With DFT-r2SCAN, we obtain for the (100) surface of V5B12 [C2/m] a surface energy of 2.8 J/m².